- Li3CuF6 [P21/c]: r2SCAN formation energy per atom -2.58 eV atom⁻¹
- rhombohedral Rb4Fe3Cl12 [R-3m, No. 166]: r2SCAN+U+rVV10 formation energy per atom -1.66 eV atom⁻¹
- KAgSe [P63/mmc]: r2SCAN+rVV10 formation energy per atom -0.80 eV atom⁻¹
- TaMoC [P21212]: r2SCAN incompressibility 297 GPa